First-principles data

PrTiGe (P4/nmm), +2.4% biaxial strain in (100), no Poisson relaxation
functional: DFT-r2SCAN
max. atomic spin moment ms: 2.172 μB

Sc2AlB2N5 (R3m), at 1.5 GPa
functional: DFT-PBEsol
cell volume per atom: 11 A^3/atom

NbCo3 (I4/mmm)
functional: optPBE-vdW
net spin moment: 0.4 μB/atom
measured: NbCo3 (C15, Fd-3m): saturation moment per atom 0.128 μB

SrPdFeAl5 (Imm2)
functional: vdW-DF2
remark: doubtful: it includes the strain energy of another functional's geometry
ΔEf: -0.5 eV per atom